transition-state theory on r2SCAN+rVV10 predicts that the reaction O-H* + Hf(MeCp)2Me(OMe) → O-Hf(MeCp)2(OMe)* + CH4 (Hf(MeCp)2Me(OMe) = methoxo(methyl)bis(methylcyclopentadienyl)hafnium) at a full inhibitor layer of acetic acid (bound by AcOH + OH* → C2H3O2* + H2O; 3.4 per nm²), less one molecule per cell, on amorphous SiO2 surface with an OH density of 4.1 nm⁻² (1.45 nm² cell, gas at 10 Pa) (remark: not checked against measurements; one patch of a glass that a learned potential made; the slab has a lower form; with estimated vibrations) has a log10 of the net turnover frequency in s⁻¹ at 150 °C, neglecting competing reactions of -2.5, a log10 of the net turnover frequency in s⁻¹ at 250 °C, neglecting competing reactions of -2.4 and a log10 of the net turnover frequency in s⁻¹ at 350 °C, neglecting competing reactions of -2.3. transition-state theory on rev-vdW-DF2//r2SCAN+rVV10 predicts that the reaction Ru(EtCp)2 → C14H17Ru* + H* (by C-H scission; Ru(EtCp)2 = bis(ethylcyclopentadienyl)ruthenium) at a full inhibitor layer of butylphosphonic acid (bound by BuPO3H2 → PC4H10O3* + ½ H2; 5.7 per nm²) on clean Ru(0001) (1.57 nm² cell, gas at 10 Pa) (remark: not checked against measurements; a structure isn't fully relaxed; a surface atom is drawn up, over an unknown barrier; from a constrained structure, not a true saddle; the final products' energy is unknown; the reference layer relaxed to a lower form; with estimated vibrations) has a log10 of the net turnover frequency in s⁻¹ at 150 °C, neglecting competing reactions of -90.1, a log10 of the net turnover frequency in s⁻¹ at 250 °C, neglecting competing reactions of -73.2 and a log10 of the net turnover frequency in s⁻¹ at 350 °C, neglecting competing reactions of -61.7.